Simulation summary

Q: What does GLLB-SC give for trigonal CdF6SrZn in P312, trigonal?
A: The electron effective mass is 0.69 m0.

Task: estimate the GGA-PBEsol result for rhombohedral Hg2S4Se3Zn5 in R3m, rhombohedral.
Answer: lowest zone-center optical phonon frequency (negative if imaginary) 19.67 1/cm